Computed values

Cr5Al8 (R3m), Mn substituting for Cr (next to 3 Al and 9 Cr), 1 in 10 by PBEsol → lattice constant a 12.71 Å, lattice constant c 7.683 Å, mean distance from the doped site to its 12 nearest neighbours 2.472 Å, change in volume per atom -0.524 %